First-principles data

r2SCAN meta-GGA gives YbHgSn [P6$_{3}$mc] (biaxial ε$_{∥}$ = -2%, (0001) plane) a frequency of the lowest Γ-point optical mode (negative values denote imaginary frequencies) of 56.44 cm^-1. r2SCAN+D3(BJ) gives AlAsSiSe [P3m1] an E$_{form}$ of -0.46 eV atom⁻¹. DFT (PBEsol) gives NaLi$_{2}$AcP$_{2}$ [P$\bar{3}$m1] (biaxial ε$_{∥}$ = -1.5%, (0001) plane) a V/N of 19.3 Å3/atom. HISS gives SrNbO$_{3}$ [Imma] a DOS near E$_{F}$ (about ±0.4 eV) of 0.222 states/eV per atom. HSE06 hybrid DFT predicts that AgCuAl$_{2}$Se$_{4}$ [I$\bar{4}$2m] has an E$_{form}$ of -0.76 eV atom⁻¹. MS-PBEl predicts that RhAg [Pm$\bar{3}$m] has a magnetic moment per atom of 0.56 μ_B/atom. PBEsol+DMFT predicts that ZrNbSb [I4/mmm] (biaxial ε$_{∥}$ = -1%, (100) plane) has a max. long-lived d moment (PM state) of 0.095 μB, a largest instantaneous d-electron local moment of 1.704 μB and a quasiparticle mass enhancement 1/Z of 1.050. HSE06 hybrid DFT gives LaPd$_{2}$B$_{2}$C [I4/mmm] (remark: doubtful: it includes the strain energy of another functional's geometry) an E$_{form}$ of -0.61 eV atom⁻¹. r2SCAN meta-GGA predicts that Sc$_{4}$MoAl$_{3}$ [I4/mmm] has a DOS near E$_{F}$ (about ±0.2 eV) of 0.438 states/eV per atom. DFT (PBEsol) gives Zn$_{6}$SnO$_{8}$ [Fm$\bar{3}$m] an E$_{form}$ of -1.39 eV atom⁻¹. r2SCAN meta-GGA gives Ba$_{3}$Be$_{3}$As$_{2}$PH$_{3}$ [R3] a crystal density of 4.748 g/cm³, a mean nearest-neighbour distance of 1.945 angstrom, a unit-cell edge length a of 7.088 angstrom, a length of lattice vector c of 15.02 angstrom, a P–neighbour distance averaged over the 3 closest atoms of 2.324 angstrom and an As–neighbour distance averaged over the 3 closest atoms of 2.438 angstrom. LDA (VWN) predicts that Ta6MoW3 [Amm2] has a DOS near E$_{F}$ (about ±0.2 eV) of 0.839 states/eV per atom. r2SCAN meta-GGA predicts that copper(III) fluoride [P6$_{3}$22] (biaxial ε$_{∥}$ = -1%, (10$\bar{1}$0) plane) has a length of lattice vector c of 4.409 angstrom, a crystal density of 4.765 g/cm³, a mean nearest-neighbour distance of 1.873 angstrom, a distance from fluorine to the closest atom in its first coordination shell of 1.871 angstrom, a largest F–ligand distance in the first coordination shell of 1.882 angstrom and a strain component in the direction normal to (10$\bar{1}$0) of 0.959 %. DFT (PBEsol) gives Cd$_{4}$Mg$_{2}$Se$_{5}$Te [Cm] a v$_{t}$ (polycrystal) of 1.684 km s⁻¹ and a Debye temperature from elastic constants of 184.9 K. r2SCAN meta-GGA predicts that anti-CdI2-type dititanium oxide [P$\bar{3}$m1] (applied [11$\bar{2}$0]–[1$\bar{1}$00] shear of +4.5%) has a mean nearest-neighbour distance of 2.104 angstrom, a distance from oxygen to the closest atom in its first coordination shell of 2.104 angstrom and a largest O–ligand distance in the first coordination shell of 2.180 angstrom. HSE03 gives HfRh6Ga [P4/mmm] a calculated energy gap of 0.00 eV.